Crystal  Case  Method  Remark  O K-edge absorption onset shift relative to the same atom without the defect [eV]  Centre-of-gravity shift of the O K-edge absorption spectrum with respect to the same atom in the defect-free cell [eV]
a-Ga-Zn-O (cation ratio Ga:Zn = 1:5)  O atom (neighbours Ga at 1.85 Å (which has 4 O), Zn at 1.91 Å (4 O), Zn at 1.98 Å (3 O); 2.44 Å from the defect) at an O vacancy (charge 0; the missing O was bonded to 1 Ga and 3 Zn; nearest metals Zn at 1.3 Å, Zn at 1.6 Å, Zn at 1.8 Å, Ga at 2.3 Å and Zn at 3.3 Å)  r²SCAN with a full core hole  such values missed their lab check; a learned potential made the glass  -0.33  0.06
amorphous In-Ga oxide (In:Ga = 1:5)  O atom (neighbours Ga at 1.87 Å (which has 4 O), Ga at 1.89 Å (4 O), In at 2.11 Å (5 O); 2.23 Å from the defect) at an O vacancy (charge 0; the missing O was bonded to 3 Ga; nearest metals Ga at 1.5 Å, Ga at 1.6 Å, Ga at 2.3 Å, In at 3.1 Å and Ga at 3.4 Å)  r²SCAN with half a core hole  such values missed their lab check; a learned potential made the glass  0.07  -0.23
InGaZnO4 in the amorphous state  O atom (neighbours Ga at 1.85 Å (which has 4 O), Zn at 1.99 Å (4 O), Zn at 2.00 Å (4 O), In at 2.44 Å (5 O); 1.94 Å from the defect) at an O vacancy (charge +2; the missing O was bonded to 1 In and 2 Zn; nearest metals Zn at 2.0 Å, In at 2.2 Å, Zn at 2.4 Å, Ga at 2.7 Å and Ga at 2.7 Å)  r²SCAN with half a core hole  such values missed their lab check; a learned potential made the glass  -0.22  -0.05
amorphous 3:2:1 indium-gallium-zinc oxide  O atom (of a hydroxyl; neighbours In at 2.12 Å (which has 6 O), In at 2.26 Å (6 O); H at 0.976 Å; 0.98 Å from the defect) at interstitial H (charge +1; as a hydroxyl; nearest metals Ga at 2.5 Å, In at 2.6 Å, In at 2.7 Å, In at 2.8 Å and In at 2.8 Å)  r²SCAN with half a core hole  such values missed their lab check; a learned potential made the glass  1.02  1.10
amorphous 1:4:1 indium-gallium-zinc oxide  O atom (of a hydroxyl; neighbours Ga at 1.91 Å (which has 5 O), In at 2.22 Å (5 O), Ga at 2.30 Å (5 O); H at 1.022 Å; 1.02 Å from the defect) at interstitial H (charge +1; as a hydroxyl; nearest metals Ga at 2.3 Å, In at 2.5 Å, In at 2.5 Å, Ga at 2.6 Å and Ga at 2.8 Å)  r²SCAN with a full core hole  such values missed their lab check; a learned potential made the glass  1.49  0.83
a-In-Ga-O (cation ratio In:Ga = 1:2)  O atom (neighbours Ga at 1.91 Å (which has 4 O), Ga at 1.92 Å (4 O), In at 2.26 Å (5 O); 1.64 Å from the defect) at an O vacancy (charge +2; the missing O was bonded to 3 Ga; nearest metals Ga at 1.9 Å, Ga at 2.1 Å, Ga at 2.4 Å, Ga at 3.1 Å and In at 3.3 Å)  r²SCAN with half a core hole  such values missed their lab check; a learned potential made the glass  0.81  0.05
amorphous Ga-Zn oxide (Ga:Zn = 1:2)  O atom (of a hydroxyl; neighbours Ga at 1.90 Å (which has 4 O), Ga at 2.24 Å (5 O), Zn at 2.28 Å (4 O); H at 0.979 Å; 0.98 Å from the defect) at interstitial H (charge +1; as a hydroxyl; nearest metals Ga at 2.4 Å, Zn at 2.5 Å, Zn at 2.5 Å, Zn at 2.7 Å and Zn at 2.7 Å)  r²SCAN with half a core hole  such values missed their lab check; a learned potential made the glass; includes a lasting rearrangement of the glass  2.06  1.33
amorphous In-Ga-Zn oxide (In:Ga:Zn = 3:1:1)  O atom (neighbours Ga at 1.84 Å (which has 4 O), Zn at 2.04 Å (5 O), Zn at 2.17 Å (4 O), In at 2.22 Å (4 O); 2.71 Å from the defect) at an O vacancy (charge 0; the missing O was bonded to 2 In and 2 Zn; nearest metals In at 1.6 Å, In at 1.8 Å, Zn at 2.3 Å, Zn at 2.5 Å and Zn at 3.2 Å)  LAK with a full core hole on r²SCAN geometries  such values missed their lab check; a learned potential made the glass; includes a lasting rearrangement of the glass  -0.28  -0.19
a-In-Zn-O (cation ratio In:Zn = 5:1)  O atom (of a hydroxyl; neighbours Zn at 2.06 Å (which has 4 O), In at 2.23 Å (6 O), In at 2.28 Å (5 O); H at 0.982 Å; 0.98 Å from the defect) at interstitial H (charge +1; as a hydroxyl; nearest metals In at 2.4 Å, Zn at 2.5 Å, In at 2.6 Å, Zn at 2.9 Å and In at 3.2 Å)  LAK with a full core hole on r²SCAN geometries  such values missed their lab check; a learned potential made the glass  2.00  0.88
a-In-Zn-O (cation ratio In:Zn = 1:5)  O atom (of a hydroxyl; neighbours Zn at 1.99 Å (which has 4 O), Zn at 2.04 Å (4 O), Zn at 2.07 Å (5 O); H at 0.999 Å; 1.0 Å from the defect) at interstitial H (charge +1; as a hydroxyl; nearest metals Zn at 2.3 Å, Zn at 2.4 Å, Zn at 2.6 Å, Zn at 2.7 Å and Zn at 2.8 Å)  LAK with a full core hole on r²SCAN geometries  such values missed their lab check; a learned potential made the glass; includes a lasting rearrangement of the glass  1.59  1.19
amorphous In-Ga-Zn oxide (In:Ga:Zn = 10:1:1)  O atom (neighbours In at 2.08 Å (which has 3 O), In at 2.12 Å (5 O), In at 2.26 Å (5 O), In at 2.52 Å (6 O); 2.87 Å from the defect) at an O vacancy (charge 0; the missing O was bonded to 4 In; nearest metals In at 1.4 Å, In at 2.1 Å, In at 2.2 Å, In at 2.5 Å and In at 3.8 Å)  r²SCAN with half a core hole  such values missed their lab check; a learned potential made the glass; it may ionize in a larger cell  -1.14  -0.35
amorphous In-Ga-Zn oxide (In:Ga:Zn = 2:1:3)  O atom (neighbours Ga at 1.87 Å (which has 4 O), Ga at 1.92 Å (4 O), Zn at 2.00 Å (4 O); 1.8 Å from the defect) at an O vacancy (charge +2; the missing O was bonded to 1 In, 1 Ga and 2 Zn; nearest metals Zn at 2.2 Å, Ga at 2.3 Å, Zn at 2.4 Å, In at 2.6 Å and Zn at 3.4 Å)  r²SCAN with half a core hole  such values missed their lab check; a learned potential made the glass  -0.03  -0.42